Simulation summary

r²SCAN run on Ni4 Sc1 Y1 (F-43m, no. 216) finished: 450 nm reflectance = 58 %, 550 nm reflectance = 62 %, 633 nm reflectance = 71 %, 650 nm reflectance = 71 %
r²SCAN run on Cs2RbAg2F7 (I4/mmm) finished: 450 nm reflectance = 0.0 %, 550 nm reflectance = 10 %, 633 nm reflectance = 44 %, 650 nm reflectance = 51 %